DFT results

VPd₁₂Ag₃ in P4/mmm, neutral vanadium on the silver site (site 1 of 2), 32-atom host supercell
functional: MS-PBEl
spin polarization around the Fermi energy: 13.04 %
largest local magnetic moment (spin contribution): 1.704 μ_B

Ti₂Pt₉Ge in P4/mmm, Ni_Pt (site 1 of 4), 1 out of 18
functional: HSE
substitution energy E_sub: 0.27 eV

RbGaBiH in P3m1, neutral H vacancy, 36-atom cell
functional: r2SCAN0
total spin moment per cell: 1 μ_B
largest local magnetic moment (spin contribution): 0.167 μ_B

Ti₆C₂NO₃ in C2/m, V_C⁰, 36-atom host supercell
functional: r²SCAN
mean outward NN displacement Δr around the defect: -0.010 Å
maximum displacement of a host atom from its unrelaxed position: 0.054 Å

MgScRhPd, (110) film, about 11 Å thick
functional: GGA-PBEsol
N(E) within ~0.2 eV of E_F: 0.502 states/eV per atom

Cu₂Al in P3̄m1, (101̄0) surface, 3.6 Å thick
functional: HSE
remark: doubtful: it includes the strain energy of another functional's geometry
surface energy: 1.55 J m⁻²

Sc3SbSe2 in C2/c
functional: r²SCAN
N(E) within ~0.4 eV of E_F: 0.554 states/eV per atom

Pt₃TeS₄Se in R3
functional: rVV10
computed bandgap: 0.00 eV